Simulation summary

Ni4CuSe8 (space group F-43m), (001) surface, 14.8 Å film
functional: hybrid DFT (HSE06)
calculated bandgap: 0.00 eV

Cd$_2$Hg (space group I4/mmm, no. 139), (001) slab, 4.3 Å slab
functional: DFT (r2SCAN)
calculated bandgap: 0.00 eV